First-principles data

YF3(010), reaction YI3* → Y vacancy + YI3(g) at a top Y atom (originally bonded to 8 F), 1.66 nm² surface cell by HSE06-D3(BJ)//r2SCAN+rVV10 (remark: not checked against measurements) → desorption energy of the volatile etch product 6.08 eV
ferroelectric orthorhombic HfO2, indium dopant on a hafnium site, total spin moment of 0 μB in the -1 charge state and 1 μB in the -2 charge state by DD-r2SCAN (remark: one charge is never the lowest (negative U); from an extrapolated curve; such values missed their lab check) → lattice relaxation energy in charge state -2, starting from the relaxed structure of charge state -1 0.93 eV, Huang–Rhys factor S for relaxation in charge state -2 from the geometry of charge state -1 23